DFT results

compound	symmetry	case	functional	remark	result
CoTaTe₂	P3m1	conduction-band electrons	r2SCAN+SOC	The undoped crystal's own electrons and holes change the coefficient by 10 μV/K or more up to 10¹⁹ per cm³ at 600 K and up to 10²⁰ at 900 K, and the second set's often at heavier doping and lower temperature too. Those values, of which some even have their sign reversed, hang on the gap, and on giving electrons and holes the same relaxation time. r2SCAN usually makes a gap too narrow. HSE06 gives these bands a gap of 0.70 eV	thermoelectric power at 600 K and a carrier density of 1e+18 cm⁻³ -48 μV K⁻¹; thermoelectric power at 600 K and a carrier density of 1e+19 cm⁻³ -353 μV K⁻¹; thermoelectric power at 600 K and a carrier density of 1e+20 cm⁻³ -353 μV K⁻¹; thermoelectric power at 600 K and a carrier density of 1e+21 cm⁻³ -184 μV K⁻¹
magnesium indium oxide (MgIn₂O₄)	P4₁22	conduction-band electrons	r2SCAN+SOC	-	thermoelectric power at 900 K and a carrier density of 1e+18 cm⁻³ -461 μV K⁻¹; thermoelectric power at 900 K and a carrier density of 1e+19 cm⁻³ -267 μV K⁻¹; thermoelectric power at 900 K and a carrier density of 1e+20 cm⁻³ -105 μV K⁻¹